DD-PBE0 on HSE06 geometries predicts that a vacancy on the Si sublattice (V_Si) in zircon-type ZrSiO4 (charge -1, spin 1/2, about C1 symmetry, nucleus: Zr with 8 O at 1.98 to 2.39 Å, 3.21 Å from the atom with the most spin) (remark: the state is in doubt; the isotropic part lacks core polarization) has a ⁹¹Zr dipolar hyperfine term T (A∥ = a_iso + 2T) of 0.13 MHz. HSE06 gives the H interstitial complexed with a C substitutional on O (H_i–C_O) in monoclinic zirconium dioxide (space group P21/c) (charge 0, spin 1/2, on the O site with 3 Zr at a mean 2.09 Å, about C1 symmetry, nucleus: Zr with 6 O at 2.10 to 2.24 Å, 1 C at 2.21 Å and 1 H at 2.25 Å, 2.21 Å from the atom with the most spin) (remark: this charge is never the stable one; the isotropic part lacks core polarization) a ⁹¹Zr dipolar hyperfine term T (A∥ = a_iso + 2T) of -4.39 MHz. DD-PBE0 on HSE06 geometries predicts that a Mg substitutional on Hf (Mg_Hf) in ordered Hf0.5Zr0.5O2 (space group Pc) (polar orthorhombic phase, Hf and Zr in alternate (001) planes, charge -1, spin 1/2, about C1 symmetry, nucleus: Zr with 7 O at 2.01 to 2.28 Å, 2.28 Å from the atom with the most spin) (remark: the isotropic part lacks core polarization) has a ⁹¹Zr dipolar hyperfine term T (A∥ = a_iso + 2T) of 0.24 MHz. PBEsol on HSE06 geometries gives Zr on Si's site next to a vacancy of O in α-quartz SiO2 (space group P3221) (charge -1, spin 1/2, about C1 symmetry, nucleus: Zr with 3 O at 1.98 to 2.01 Å, part of the defect and with the most spin) (remark: hardly checked against measurements for such a metal; the orbital term is left out, and may be large; the isotropic part lacks core polarization) a ⁹¹Zr dipolar hyperfine term T (A∥ = a_iso + 2T) of 21.7 MHz.